[HSE] cubic Y2O3, Cu at the Y position (Cu_Y), Y site with 6 O ligands, mean bond length 2.28 Å, net spin moment 2 μB when the charge is 0 and 1 μB when it is -1, metastable geometry at charge -1 (remark: the host also self-traps holes; such energies were too low in their lab check): vertical emission energy if radiative (hole capture at charge -1) = 0.46 eV, vertical photoionization energy (hole release from charge 0) = 2.77 eV
[HSE] monoclinic Ga2O3, Ti–vacancy defect pair (Ti_Ga–V_O), with the Ga site 6-coordinated by O (⟨d⟩ = 2.00 Å) and the O site 3-coordinated by Ga (⟨d⟩ = 1.87 Å), net spin moment 1 μ_B at q = +2, 0 μ_B at q = +1, q = +2 metastable (remark: one charge is never the lowest (negative U); the pair isn't bound at some charges; such energies were too low in their lab check): vertical emission energy if radiative (electron capture at charge +2) = 1.16 eV, vertical photoionization energy (electron release from charge +1) = 3.82 eV
[DD-r2SCAN] monoclinic HfO2, Sn–Ta defect pair (Sn_Hf–Ta_Hf), spin magnetic moments of 0 and 1 μB in charge states -1 and -2, respectively, metastable in charge state -1 (remark: the host also self-traps holes; such values missed their lab check): vertical emission energy if radiative (hole capture at charge -2) = 4.41 eV, vertical photoionization energy (hole release from charge -1) = 6.25 eV
[r²SCAN] anatase (TiO2), Ni at the Ti position (Ni_Ti), spin-polarized, total moment 0 μB at charge state 0 and 1 μB at charge state -1 (remark: the same atoms are lower as another defect; the host also self-traps holes; such energies were too low in their lab check): vertical emission energy if radiative (hole capture at charge -1) = 0.23 eV, vertical photoionization energy (hole release from charge 0) = 1.76 eV
[HSE] beta-Si3N4 [P63/m], Mg on Si's site next to Si on N's site, on the N site with 3 Si neighbours at a mean 1.73 Å, net spin 1 μB at charge 0 and 0 μB at charge -1, in a metastable form at charge 0 (remark: it has rearranged away from the named sites; such energies were too low in their lab check): vertical emission energy if radiative (electron capture at charge 0) = 1.25 eV, vertical photoionization energy (electron release from charge -1) = 3.31 eV, vertical emission energy if radiative (hole capture at charge -1) = 2.45 eV, vertical photoionization energy (hole release from charge 0) = 4.52 eV
[HISS] Si, Bi–Si defect pair (Bi_Si–Si_i), spin-polarized, total moment 0 μB at charge state +3 and 1 μB at charge state +2 (remark: one charge is never the lowest (negative U); the pair isn't bound at some charges; such values missed their lab check): vertical emission energy if radiative (electron capture at charge +3) = 0.71 eV, vertical photoionization energy (electron release from charge +2) = 1.34 eV, vertical emission energy if radiative (hole capture at charge +2) = 0.08 eV, vertical photoionization energy (hole release from charge +3) = 0.70 eV
[r²SCAN] GaP, As at the Ga position (As_Ga), spin-polarized, total moment 1 μB at charge state +1 and 0 μB at charge state 0 (remark: such energies were too low in their lab check): vertical emission energy if radiative (electron capture at charge +1) = 0.82 eV, vertical photoionization energy (electron release from charge 0) = 1.15 eV, vertical emission energy if radiative (hole capture at charge 0) = 0.70 eV, vertical photoionization energy (hole release from charge +1) = 1.02 eV
[HISS] InGaZnO4 [P2/m, monoclinic], Mg–N defect pair (Mg_Zn–N_O), ordered cation arrangement, at the O site with 2 Ga and 2 Zn nearest neighbours, mean distance 2.03 Å, net magnetization 1 μB in charge state +2 and 0 μB in charge state +1, metastable structure in charge state +2 (remark: one charge is never the lowest (negative U); the pair isn't bound at some charges; such values missed their lab check): vertical emission energy if radiative (electron capture at charge +2) = 0.70 eV, vertical photoionization energy (electron release from charge +1) = 3.95 eV, vertical emission energy if radiative (hole capture at charge +1) = 0.09 eV, vertical photoionization energy (hole release from charge +2) = 3.34 eV
[HSE] BN [F-43m], vacancy of N, net spin 0 μB at charge +3 and 1 μB at charge +2 (remark: such energies were too low in their lab check): vertical emission energy if radiative (electron capture at charge +3) = 4.40 eV, vertical photoionization energy (hole release from charge +3) = 1.39 eV
[r²SCAN] ZnSe, Zn monovacancy (V_Zn), spin-polarized, total moment 1 μB at charge state +1 and 0 μB at charge state 0 (remark: the same atoms are lower as another defect; the spin is unsure; one charge would lose its carrier to a band; depends on the cell's size; such energies were too low in their lab check): vertical emission energy if radiative (electron capture at charge +1) = 1.80 eV, vertical photoionization energy (hole release from charge +1) = 0.07 eV
[r²SCAN] MgO, Ag at the Mg position (Ag_Mg), spin-polarized, total moment 1 μB at charge state +2 and 2 μB at charge state +1 (remark: one charge would lose its carrier to a band; such energies were too low in their lab check): vertical emission energy if radiative (electron capture at charge +2) = 4.77 eV, vertical photoionization energy (hole release from charge +2) = 0.92 eV
[HISS] zinc-blende SiC, Mg at the Si position (Mg_Si), spin-polarized, total moment 3 μB at charge state +1 and 2 μB at charge state 0 (remark: such values missed their lab check): vertical emission energy if radiative (electron capture at charge +1) = 1.61 eV, vertical photoionization energy (electron release from charge 0) = 2.48 eV, vertical emission energy if radiative (hole capture at charge 0) = 0.27 eV, vertical photoionization energy (hole release from charge +1) = 1.14 eV
[HISS] α-quartz SiO2, Ge–Sn defect pair (Ge_Si–Sn_Si), spin-polarized, total moment 0 μB at charge state 0 and 1 μB at charge state -1 (remark: the same atoms are lower as another defect; such values missed their lab check): vertical emission energy if radiative (electron capture at charge 0) = 0.23 eV, vertical photoionization energy (electron release from charge -1) = 4.22 eV, vertical emission energy if radiative (hole capture at charge -1) = 4.75 eV, vertical photoionization energy (hole release from charge 0) = 8.74 eV
[HISS] GaN, Mn–Sn defect pair (Mn_Ga–Sn_Ga), spin-polarized, total moment 4 μB at charge state +1 and 5 μB at charge state 0 (remark: such values missed their lab check): vertical emission energy if radiative (electron capture at charge +1) = 1.96 eV, vertical photoionization energy (electron release from charge 0) = 3.48 eV, vertical emission energy if radiative (hole capture at charge 0) = 0.58 eV, vertical photoionization energy (hole release from charge +1) = 2.10 eV
[DD-r2SCAN] bixbyite In2O3 [Ia-3], Zn on In's site next to a vacancy of In, on the In site with 6 O neighbours at a mean 2.18 Å and the In site with 6 O neighbours at a mean 2.19 Å, net spin 3 μB at charge +1 and 2 μB at charge 0 (remark: the same atoms are lower as another defect; the spin is unsure; the host also self-traps holes; such values missed their lab check): vertical emission energy if radiative (hole capture at charge 0) = 0.33 eV, vertical photoionization energy (hole release from charge +1) = 2.50 eV
[DD-r2SCAN] tetragonal SrTiO3 [I4/mcm], Pd on Ti's site, net spin 1 μB at charge -1 and 2 μB at charge -2 (remark: depends on the cell's size; may include a distortion of the host itself; such values missed their lab check): vertical emission energy if radiative (electron capture at charge -1) = 0.16 eV, vertical photoionization energy (electron release from charge -2) = 2.57 eV, vertical emission energy if radiative (hole capture at charge -2) = 1.18 eV, vertical photoionization energy (hole release from charge -1) = 3.59 eV